Computed values

Calculations on a vacancy–H defect pair (V_Al–Hᵢ) in alpha-Al₂O₃ (charge -1, spin 1/2, about C1 symmetry, nucleus: Al with 6 O at 1.84 to 1.99 Å, 1.87 Å from the atom with the most spin) with DFT-HSE06 (remark: the isotropic part lacks core polarization) yield an aluminum-27 A-tensor principal value closest to zero of -16.8 MHz, an aluminum-27 A-tensor principal value ranked second by magnitude of -20.6 MHz and a ²⁷Al principal hyperfine constant Aii (largest in magnitude) of -20.8 MHz.
With DFT-HSE06, we obtain for P replacing Al in wurtzite AlN (charge +1, spin 1/2, about Cs symmetry, nucleus: Al with 4 N at 1.87 to 1.95 Å, 3.13 Å from the atom with the most spin, mean of 2 alike) (remark: this charge is never the stable one; the isotropic part lacks core polarization) an aluminum-27 A-tensor principal value closest to zero of 12.3 MHz, an aluminum-27 A-tensor principal value ranked second by magnitude of 12.6 MHz and a ²⁷Al principal hyperfine constant Aii (largest in magnitude) of 16.4 MHz.